Simulation summary

monoclinic KLa2O6Ru (C2/m, monoclinic) | DFT-HSE06 (remark: not the ground state) | energy of formation: -2.35 eV per atom
rutile germanium dioxide (P42/mnm, tetragonal), under +1.8% shear between [001] and [100] | DFT-r2SCAN | long-wavelength refractive index (mean over directions): 2.003 [observed: unstrained GeO2 (tetragonal, rutile, P42/mnm): refractive index 2.05]
rhombohedral CaH2Pt (R-3m, rhombohedral) | PET-MAD-S 1.6 (machine-learned potential) | energy of formation: -0.61 eV per atom
monoclinic AcK2LaTe4 (P2/m, monoclinic) | r2SCAN+D3(BJ) (remark: doubtful) | mean electron mass: 0.54 electron masses
tetragonal AlRhRuTa (I-4m2, tetragonal) | r2SCAN+SOC | energy of formation: -0.78 eV per atom
tetragonal Bi2SnZn (I-42d, tetragonal) | DFT-r2SCAN (remark: without LO-TO splitting) | top optical phonon: 170 cm⁻¹
rhombohedral Be2Hg2Se3Te (R3m, rhombohedral) | DFT-HSE06 (remark: doubtful: the gap is so narrow that the bands may be inverted) | hole mass (harmonic mean over directions): 0.138 m_e
orthorhombic SrSnO3 (strontium stannate) (Cmcm, orthorhombic) | HISS | calculated band gap: 5.44 eV [observed: SrSnO3 (perovskite, Pnma): optical gap 4.06 eV]
RbAlSbH (P3m1) | DFT-PBEsol | static permittivity: 10.3
tetragonal Hg2PtZn3 (P4/mmm, tetragonal) | DFT-r2SCAN | volume: 17.1 Å³ per atom
cubic GaMn2Ti (Fm-3m, cubic), lattice fixed to that of WMn2Ga | DFT (LDA) | calculated band gap: 0.00 eV
trigonal In6N4PSb (P3m1, trigonal) | DFT-PBEsol | volume: 19.4 Å³ per atom
tetragonal CuLiPd6Pt4 (I4/mmm, tetragonal) | DFT-PBEsol | energy of formation: -0.10 eV per atom
tetragonal Ag2HgSiTe4 (I-42m, tetragonal) | DFT-PBEsol | bulk modulus: 48 GPa
hexagonal ZrN (zirconium nitride) (P-62m, hexagonal), biaxially strained by +1.2% in the (0001) plane | DFT-HSE06 | density of states within about 0.2 eV of the Fermi level: 0.581 states/eV per atom | energy relative to the unstrained cell: 5.285 meV/atom | mean in-plane stress, positive in tension: 4.996 GPa
monoclinic CdCl6Ge2 (C2/m, monoclinic) | DD-RSH-CAM+SOC | calculated smallest direct gap: 5.077 eV
tetragonal Pd4S (tetrapalladium sulfide) (P-421c, tetragonal), +1% [110] uniaxial strain | TASK | density of states within about 0.2 eV of the Fermi level: 0.483 states/eV per atom
wurtzite-kesterite Ag2S4SiZn, -2% [001] uniaxial strain | DFT-PBEsol (remark: without LO-TO splitting) | top optical phonon: 511 cm⁻¹
cubic AgAu4Sr (F-43m, cubic) | DFT-PBEsol | calculated band gap: 0.00 eV
cubic BaIn3Ru (Pm-3m, cubic) | DFT-HSE06 | Poisson's ratio (Hill average): 0.279 | longitudinal speed of sound in a polycrystal: 4.036 km/s | transverse speed of sound in a polycrystal: 2.234 km/s | elastic Debye temperature: 245.0 K
Sb2CrO2Te3 (I4/mmm) | HISS | calculated band gap: 0.00 eV
trigonal Al2Pt9Sn (P-3m1, trigonal) | PET-OMat-S (machine-learned potential) | volume: 15.6 Å³ per atom
In5AlP4As2 (P3m1) | TASK | calculated band gap: 0.78 eV
rhombohedral In5P4Sb (R3m, rhombohedral) | WC (remark: doubtful: it includes the strain energy of another functional's geometry) | energy of formation: -0.13 eV per atom
monoclinic CaCd2Li2Te4 (C2/m, monoclinic) | DFT-r2SCAN | volume: 31.3 Å³ per atom
orthorhombic GeMgO4Zn (Cmc21, orthorhombic) | DFT-PBEsol | energy of formation: -1.90 eV per atom
monoclinic NiAl (nickel monoaluminide) (C2/m, monoclinic) | DFT-r2SCAN (remark: without LO-TO splitting) | top optical phonon: 399 cm⁻¹
SrPdCd4 (P-6m2), on the lattice of SrPdAg4 | DFT-r2SCAN | resistivity from phonons at 300 K (in the basal plane): 18.02 μΩ cm | resistivity from phonons at 300 K (along c): 11.94 μΩ cm | electron-phonon coupling constant λ: 0.536 | electrons' mean free path at 300 K: 8.135 nm
orthorhombic CaGeSi3 (Fmm2, orthorhombic) | PET-OMat-S (machine-learned potential) | shear modulus (Hill average): 14.11 GPa | Young's modulus (Hill average): 39.39 GPa | Poisson's ratio (Hill average): 0.396 | longitudinal speed of sound in a polycrystal: 4.966 km/s | transverse speed of sound in a polycrystal: 2.060 km/s | elastic Debye temperature: 257.0 K
tetragonal AgOSeY (P4/nmm, tetragonal) | PBEsol+U | calculated smallest direct gap: 1.082 eV
monoclinic AcBiRb2S4 (P2/m, monoclinic), pressure: 4 GPa | DFT-r2SCAN | calculated band gap: 2.32 eV
orthorhombic Al3P2Sb (Imm2, orthorhombic) | DFT-PBEsol | calculated smallest direct gap: 0.585 eV